Simulation summary

Crystal	Symmetry	Case	Method	Remark	Result
NbSe2	-	sheet, +0.5% biaxial strain in its plane	DFT-LDA	without LO-TO splitting	highest zone-center phonon frequency 292 cm⁻¹
ZrGe3O8	Pmmm	-	GGA-PBEsol	-	density 5.837 g/cm³; mean distance to the nearest neighbour 1.914 Å; lattice constant a 2.973 Å; lattice constant b 6.436 Å; lattice constant c 6.498 Å; mean distance from the Ge site to its 6 nearest neighbours 1.931 Å